First-principles data

When BeLiAs in P4/nmm, No. 129 is calculated with r²SCAN, the energy separation between the two highest valence bands is 0.00 eV.
When Rb4As2O7 in C2, No. 5 is calculated with r²SCAN, the energy separation between the two highest valence bands is 0.01 eV.
We ran r2SCAN+rVV10 on C14H8Br6 in P-1 and found that its energy separation between the two highest valence bands is 0.11 eV.
We ran r²SCAN on Sc4YLa3O12 in Pm, No. 6 and found that its energy separation between the two highest valence bands is 0.00 eV.
We ran r²SCAN on TiLi2N2 in P-3m1, No. 164 and found that its energy separation between the two highest valence bands is 0.00 eV.
When KCaAlTe3 in Cmcm is calculated with r2SCAN+rVV10, the energy separation between the two highest valence bands is 0.00 eV.
We ran r2SCAN+rVV10 on HoTl3I6 in C2, No. 5 and found that its energy separation between the two highest valence bands is 0.35 eV.
We ran r²SCAN on GeB2S4 in Cccm, No. 66 and found that its energy separation between the two highest valence bands is 0.61 eV.
When BiTlLiRb in R3m, No. 160 is calculated with r2SCAN+rVV10, the energy separation between the two highest valence bands is 0.54 eV.
We ran r²SCAN on TlInSe2O8 in C2/m, No. 12 and found that its energy separation between the two highest valence bands is 0.29 eV.
We ran r²SCAN on SrAl2As2 in P2/m and found that its energy separation between the two highest valence bands is 0.29 eV.
We ran r²SCAN on chalcopyrite GaAs0.5P0.5 and found that its energy separation between the two highest valence bands is 0.00 eV.
We ran r²SCAN on Na2In2S3 in C2/m and found that its energy separation between the two highest valence bands is 0.72 eV.
When C18H15NO3 in P-1, No. 2 is calculated with r2SCAN+rVV10, the energy separation between the two highest valence bands is 0.05 eV.
When Hf7SiO16 in P-1, No. 2 is calculated with r²SCAN, the energy separation between the two highest valence bands is 0.01 eV.
When RbFr5F6 in C2/m, No. 12 is calculated with r²SCAN, the energy separation between the two highest valence bands is 0.01 eV.
When ZrHfSr2O6 in Fm-3m, No. 225 is calculated with r²SCAN, the energy separation between the two highest valence bands is 0.00 eV.
We ran r²SCAN on Y(SeO4)F in C2/m and found that its energy separation between the two highest valence bands is 0.02 eV.
When KNi(N2HS2)(CN)2 in P21/c, No. 14 is calculated with r2SCAN+rVV10, the energy separation between the two highest valence bands is 0.00 eV.
When B3N3H6Cl6 in Pnma is calculated with r2SCAN+rVV10, the energy separation between the two highest valence bands is 0.00 eV.
We ran r²SCAN on Li2PdS2O8 in P-1, No. 2 and found that its energy separation between the two highest valence bands is 0.26 eV.
When Cd2PbRb2Te4 in C2/m, No. 12 is calculated with r2SCAN+rVV10, the energy separation between the two highest valence bands is 0.56 eV.
When C20H22N4O6 in P-1, No. 2 is calculated with r2SCAN+rVV10, the energy separation between the two highest valence bands is 0.03 eV.
We ran r2SCAN+rVV10 on BeCd4Te5 in I-4, No. 82 and found that its energy separation between the two highest valence bands is 0.00 eV.
We ran r2SCAN+rVV10 on Ba6Zn6ZrS14 in I4/mcm and found that its energy separation between the two highest valence bands is 0.00 eV.
We ran r2SCAN+rVV10 on PdC6N4H8Cl2 in P-1, No. 2 and found that its energy separation between the two highest valence bands is 0.19 eV.
When cubic As4O6 is calculated with r2SCAN+rVV10, the energy separation between the two highest valence bands is 0.00 eV.
When Tl2Rb2Se3 in C2/m, No. 12 is calculated with r2SCAN+rVV10, the energy separation between the two highest valence bands is 0.89 eV.
When ZnBeS2 in Pmc21 is calculated with r²SCAN, the energy separation between the two highest valence bands is 0.12 eV.
When SnCs2GeI6 in Fm-3m, No. 225 is calculated with r2SCAN+rVV10, the energy separation between the two highest valence bands is 1.69 eV.
When Y2CaTe2Se2 in P2/m, No. 10 is calculated with r2SCAN+rVV10, the energy separation between the two highest valence bands is 0.00 eV.
We ran r²SCAN on YPb2SbO6 in Fm-3m, No. 225 and found that its energy separation between the two highest valence bands is 0.00 eV.